DFT-HSE06 predicts that Ag2 Cd1 Se4 Sn1 [Pmn21] has a calculated VBM–CBM gap of 0.79 eV.
r2SCAN+U gives Ni3 O14 Pb1 Y4 [R-3m] a volume of 11.5 A^3/atom.
Boltzmann equation in PET-MAD, on a structure that the potential relaxed and DFT didn't gives B6 Cu6 In1 Se6 [P-1] (temperature: 300) a mean frequency-normalised phonon linewidth at 300 K from MLIP-based Boltzmann transport of 10.70 %.
r2SCAN's bands fitted to HSE06's (with spin-orbit coupling) gives Bi2 S2 Se1 [R-3m] (temperature: 900, bands: hse06, carriers: holes, doping: 19) a bandgap of the input band structure (HSE06 with SOC) of 0.62 eV.
r2SCAN+rVV10 predicts that Ag3 Ge1 S4 [I-42m] has a net magnetization of 0.00 μB per atom.
DFT-HSE06 predicts that Bi2 Cs7 Nb1 Sb2 [Pmn21] has a calculated VBM–CBM gap of 1.25 eV.
DFT-r2SCAN predicts that the (110) surface of VB [I41/amd] has a surface energy σ of 3.56 J/m2.
DFT-r2SCAN predicts that Co1 Ga1 V6 [F4132] has a mass per unit volume of 7.02 g/cm^3, an energy above the lowest-energy combination of other phases of 40 meV atom⁻¹, an E_coh of 4.63 eV/atom and a Fermi-level density of states of 1.22 per eV per atom.